First-principles data

At the r2SCAN level, SrCaSi (space group Pnma) shows an electron mass (along b) of 0.13 m_e, an electron mass (along c) of 0.59 m_e and an electron mass (along a) of 0.79 m_e. At the r2SCAN+rVV10 level, Ag2AuCl6Pd (space group P1, #1) shows an electron mass (at 11° from [01−1]) of 8.0 m_e, an electron mass (at 21° from [1−10]) of 17 m_e and an electron mass (at 6° from [111]) of 30 m_e. At the r2SCAN+U level, CaO3V (space group P-1, #2) shows an electron mass (at 6° from a) of 0.48 m_e, an electron mass (at 6° from b) of 0.54 m_e and an electron mass (normal to the ab plane) of 10 m_e. According to r2SCAN+U+rVV10, CoC4O4·6H2O (space group P21/c, #14) has an electron mass (along b) of 2.6 m_e, an electron mass (normal to the ab plane) of 3.0 m_e and an electron mass (along a) of 13 m_e. According to r2SCAN+U, AsLi3MnO6 (space group C2, #5) has an electron mass (along a) of 4.8 m_e, an electron mass (along b) of 16 m_e and an electron mass (normal to the ab plane) of 20 m_e. At the r2SCAN+rVV10 level, Cl4K2Mg (space group I4/mmm, #139) shows an electron mass (in the ab plane) of 0.42 m_e and an electron mass (along c) of 0.45 m_e. At the r2SCAN level, O8Pt3Te (space group P63mc, #186) shows an electron mass (in the ab plane) of 2.1 m_e and an electron mass (along c) of 0.77 m_e. At the r2SCAN+rVV10 level, Cd3MgRbSb3 (space group Pmm2, #25) shows an electron mass (along a) of 0.14 m_e, an electron mass (along b) of 0.15 m_e and an electron mass (along c) of 9.7 m_e.